First-principles data

Calculations on SrPdF6 in Fm-3m, No. 225 with r²SCAN yield a calculated direct band gap of 2.609 eV.
With rVV10+SOC, we obtain for Eu2GaAl in R3m, No. 160 a DOS near EF (about ±0.2 eV) of 2.890 states/eV per atom, a highest spin magnetic moment among all atomic sites of 6.605 Bohr magnetons and a magnitude of the largest atomic orbital magnetic moment of 0.404 Bohr magnetons.